DFT results

* Cd5Te4S in R3m: r²SCAN's bands fitted to HSE06's (with spin-orbit coupling) electronic band gap used (HSE06 hybrid functional, spin-orbit effects included) 0.84 eV
* Li3Zr3TiNi4In3Pb in Cm, temperature: 300, bands: hse06, carriers: electrons, doping: 19: r²SCAN's bands fitted to HSE06's (with spin-orbit coupling) electronic band gap used (HSE06 hybrid functional, spin-orbit effects included) 0.65 eV